crystal & symmetry & system & experiment & functional & remark & result \\
\hline
Al2GeSiO7 & Cm & (010) surface, 11.8 Å film & - & revPBE & - & E$_{vac}$ − E$_{CBM}$ 3.9 eV \\
InAlAsP & P3m1, trigonal & Sn on the As site (SnAs), on 1 of 9 sublattice sites & - & r2SCAN & - & unit-cell edge length a 4.099 angstrom; lattice parameter c 6.767 angstrom; ⟨d⟩ from the doped site to its 4 NNs 2.662 angstrom; volume change per atom 1.535 % \\
GeBiSb$_{3}$Se$_{7}$ & P3m1, trigonal & neutral Se-on-Sb antisite defect (SeSb) (site 3 of 3), 36-atom host supercell, chemical potentials taken from the elemental phases & - & optB88-vdW & doubtful: it includes the strain energy of another functional's geometry & E$_{form}$ 1.6 eV \\
Co3Ni3P4 & Pmm2 & - & - & PBE & doubtful: the average over energy may be far from the value at the Fermi level itself, and can even change the other way & N(E) within ~0.4 eV of E$_{F}$ 0.417 states/eV per atom \\
Pt$_{7}$Cu & Fm$\bar{3}$m, cubic & neutral vacant Pt site (VPt) (next to 2 Cu and 10 Pt), simulation box of 32 atoms & - & PBE & - & mean radial shift ⟨Δr⟩ of the defect's first neighbours (negative if inward) -0.055 angstrom; displacement d$_{max}$ of the most displaced host atom 0.090 angstrom \\
NbWS$_{4}$ & Cm, monoclinic & - & - & PBE+D3(BJ) & - & mean interlayer spacing ⟨d⟩ 5.887 angstrom \\
WMo$_{3}$S$_{5}$Se$_{3}$ & Pm, monoclinic & - & - & r2SCAN+rVV10 & - & ΔH$_{f}$ -0.9 eV/atom \\
ordered Mg$_{0.5}$Zn$_{0.5}$O & P3m1, trigonal & - & - & PBEsol & - & unit-cell edge length a 3.262 angstrom; lattice parameter c 10.28 angstrom; D$_{calc}$ 4.268 g/cm³; average nearest-neighbor distance 1.972 angstrom; shortest nearest-neighbor distance 1.961 angstrom \\
AlIn$_{5}$P$_{3}$As$_{3}$ & Pm, monoclinic & - & - & PBE0 & - & calculated electronic band gap 2.0 eV \\
HfRu$_{2}$IrO$_{8}$ & Pmmm, orthorhombic & neutral vacant O site (VO) (next to 2 Hf and 1 Ir), simulation box of 24 atoms & - & PBE & - & N(E) within ~0.4 eV of E$_{F}$ 0.601 states/eV per atom \\
tiemannite (mercury selenide) & - & - & formation enthalpy -10.35 kcal/mol (298 K) & PET-OMAD-S (machine-learned potential) & - & ΔH$_{f}$ -0.2 eV/atom \\
rhombohedral germanium telluride & - & Bi on the Te site (BiTe), +1% (0001) epitaxial strain, dopant fraction 1/16 & - & optB88-vdW & doubtful: it includes the strain energy of another functional's geometry & substitutional energy 1.3 eV \\
ordered Sn$_{0.125}$Si$_{0.375}$Ge$_{0.5}$ & P3m1, trigonal & - & - & PBEsol & - & unit-cell edge length a 4.020 angstrom; lattice parameter c 13.22 angstrom \\
BiSbTe$_{3}$ & Cm, monoclinic & 2D form, 1L & - & PBEsol+D3 & - & calculated direct band gap 1.110 eV \\
Ca2Mg2CdO5 & Immm & - & - & PBE & doubtful: it includes the strain energy of another functional's geometry & ΔH$_{f}$ -2.4 eV/atom \\
thorium oxyselenide (ThOSe) & P4/nmm, tetragonal & (100) surface plane, 10.0 Å thin film & - & r2SCAN+rVV10 & doubtful: it includes the strain energy of another functional's geometry & γ$_{surf}$ 1.4 J/m^2 \\